Calculated properties

With LC-ωPBE, we obtain for a Si dangling bond (backed by three Si, a model of the Pb1 centre) near the interface of SiO2 on (001)-oriented Si (structure model 3) (1.0 Å into the Si from interface 1, total charge 0, reaction: Si• + H2 → Si-H + H) (remark: one path at one site in one model; the same calculation in HSE06 missed its lab check) a forward barrier of 1.19 eV, a reverse barrier of 0.19 eV and a reaction energy (final less initial state) of 1.00 eV. With RPBE, we obtain for an O vacancy near the interface of amorphous HfO2 on amorphous In3GaZn2O8 (2.8 Å into the amorphous In3GaZn2O8 from interface 2, total charge 0, reaction: the O vacancy + H2 → 2 H on its cations) (remark: one path at one site in one model; not checked against measurements) a forward barrier of 0.74 eV, a reverse barrier of 1.15 eV and a reaction energy (final less initial state) of -0.41 eV. With RPBE, we obtain for a Si dangling bond with back-bonds to two Si and one Ge near the interface between SiO2 and Si0.5Ge0.5(001) pseudomorphic to Si (0.8 Å into the Si0.5Ge0.5 from interface 2, total charge 0, reaction: Si• + H2 → Si-H + H) (remark: one path at one site in one model; the released atom ends up bonded, not free; the same calculation in HSE06 missed its lab check) a forward barrier of 1.02 eV. Calculations on oxygen vacancy near the GeO2/Ge(001) interface (0.6 Å into the amorphous GeO2 from interface 1, total charge 0, reaction: Ge-Ge + H2 → Ge-H + H-Ge) with DFT-r2SCAN (remark: one path at one site in one model; the bonds that change differ from those named; may include a change elsewhere in the stack; not checked against measurements) yield a forward barrier of 1.03 eV, a reverse barrier of 1.76 eV and a reaction energy (final less initial state) of -0.73 eV. With LC-ωPBE, we obtain for a Ge dangling bond (backed by three Ge) near the interface of Al2O3 on Ge(001) (0.6 Å into the Ge from interface 2, the lower (001) face of Ge against Al2O3, total charge 0, reaction: Ge• + H2 → Ge-H + H) (remark: one path at one site in one model; the released atom ends up bonded, not free; an end point may not be fully relaxed; not checked against measurements) a forward barrier of 1.27 eV. With DFT-HSE06, we obtain for a-HfO2/a-InGaZn4O7 interface with a nearby oxygen vacancy (2.7 Å into the amorphous InGaZn4O7 from interface 1, total charge +2, reaction: H in the O vacancy + H on a nearby anion → the vacancy + H2) (remark: one path at one site in one model; not checked against measurements) a forward barrier of 0.70 eV, a reverse barrier of 0.23 eV and a reaction energy (final less initial state) of 0.47 eV. Calculations on a single oxygen vacancy near the interface between (100)-oriented orthorhombic Hf0.5Zr0.5O2 and the amorphous SiO2 beneath it (5.0 Å into the amorphous SiO2 from interface 1, total charge +1, reaction: Si-H-Si → Si-Si + H on a nearby anion) with HISS (remark: one path at one site in one model; not checked against measurements) yield a forward barrier of 1.69 eV. Calculations on ordinary Zn–O bond in the vicinity of the interface of amorphous Al2O3 on amorphous In3GaZn2O8 (0.6 Å into the amorphous In3GaZn2O8 from interface 2, total charge 0, reaction: Zn-O + H2 → Zn-H + H-O) with DFT-HSE06 (remark: one path at one site in one model; may include a change elsewhere in the stack; the reactants have a lower arrangement; not checked against measurements) yield a forward barrier of 0.19 eV and a reaction energy (final less initial state) of -0.98 eV.